{"compound": "GeSb2Se4", "system": "V_Sb^0 (site 1 of 2) in a sheet, vs. pure elements, 28 atoms/cell", "method": "LDA", "remark": "doubtful: it includes the strain energy of another functional's geometry", "formation enthalpy [eV]": 0.9}
{"compound": "ordered ZnS0.5Se0.5", "space_group": "#115", "system": "S_Se^0, vs. pure elements, 32 atoms/cell", "method": "r²SCAN", "remark": "doubtful: it includes the strain energy of another functional's geometry", "formation enthalpy [eV]": -0.2}
{"compound": "Cd3MgO8Zn4", "space_group": "#8", "system": "V_Zn^0 (site 3 of 3), vs. pure elements, 32 atoms/cell", "method": "PET-OMat-S+D3(BJ) (machine-learned potential)", "formation enthalpy [eV]": 5.7}
{"compound": "WMo3S2Se6", "space_group": "P3m1", "system": "neutral Se interstitial, 36-atom cell, from the pure elements", "method": "PBE+D3(BJ)", "formation enthalpy [eV]": 2.5}
{"compound": "vysotskite (palladium(II) sulfide)", "system": "V_Pd^0 (site 2 of 3), 32-atom cell, Pd-rich growth conditions", "method": "r²SCAN", "formation enthalpy [eV]": 2.7}
{"compound": "Ge2SiC", "space_group": "P3m1", "system": "neutral Ge-on-Si antisite (next to 4 C), 32-atom cell, from the pure elements", "method": "GGA-PBE", "remark": "doubtful: it includes the strain energy of another functional's geometry", "formation enthalpy [eV]": 0.7}
{"compound": "AlGaIn2N4", "space_group": "#6", "system": "V_Al^0, vs. pure elements, 32 atoms/cell", "method": "r²SCAN", "formation enthalpy [eV]": 9.4}
{"compound": "La2LuO6Y", "space_group": "#6", "system": "V_O^0 (next to 1 La, 2 Lu and 1 Y), vs. pure elements, 30 atoms/cell", "method": "r²SCAN+D3(BJ)-ATM", "remark": "doubtful: it includes the strain energy of another functional's geometry", "formation enthalpy [eV]": 7.0}